formula & space group & case & functional & remark & result \\
\hline
hafnium(0001) slab & P6/mmm & 16.2 Å film & DFT-LDA & - & near-Fermi-level density of states (DOS, window half-width ≈ 0.2 eV) 0.769 states/eV per atom \\
sudburyite (PdSb) & P63/mmc & Bi substituting for Sb, 1 in 16 & GGA-PBEsol & - & substitution energy E_sub 0.28 eV \\
ordered Sc0.5In0.5N & C2 & - & r²SCAN & - & theoretical VBM–CBM gap 2.16 eV \\
VCoCu(100) slab & I4mm & 4.5 Å film & DFT-LDA & - & workfunction 4.13 eV \\
magnesium chloride & Pmma & - & rev-vdW-DF2 & doubtful & directionally averaged hole effective mass (harmonic mean) 1.307 m_e \\
Sn3SSe2(10-10) slab & P-3m1 & 3.6 Å film & LAK & - & E_vac − E_CBM 4.12 eV \\
TaWSi4(010) slab & Cmmm & 4.0 Å film & GGA-PBE & - & workfunction 4.60 eV \\
Al2AsPO8 & I-4 & - & HSE06@PBE & - & theoretical VBM–CBM gap 6.64 eV \\
Na4SnS4 & P-421c & (001) surface, 3.5 Å film & GGA-PBE & - & E_vac − E_CBM 3.49 eV \\
ZnPS3 & C2/m & sheet, 1 layer & PBEsol+D3 & - & E_vac − E_CBM 3.74 eV \\
Ga5AsSb4 & Imm2 & - & MACE-MPA-0 (machine-learned potential) & without LO-TO splitting & ω_max(Γ) 222 1/cm \\
smithsonite (zinc carbonate) & - & neutral carbon self-interstitial, 40-atom cell, from the pure elements & r²SCAN+rVV10 & doubtful: it includes the strain energy of another functional's geometry & E_form 4.97 eV \\
ordered CdS0.6Se0.4 & Cm & neutral cadmium on the selenium site (site 1 of 2), 30-atom cell, from the pure elements & PBEsol+D3(BJ) & doubtful: it includes the strain energy of another functional's geometry & E_form 3.92 eV \\
ordered PbHf0.5Ti0.5O3 & Pmm2 & - & r²SCAN & doubtful: it includes the strain energy of another functional's geometry & ΔHf -2.71 eV atom⁻¹ \\
CsKO(110) slab & F-43m & 7.0 Å film & DFT-LDA & - & ⟨dNN⟩ 2.678 Å; extent of the slab's atomic coordinates along the surface normal 4.970 Å; closest atom–atom distance 2.555 Å \\
Al6P3As2Sb & C2 & - & GGA-PBEsol & - & closest atom–atom distance 2.389 Å \\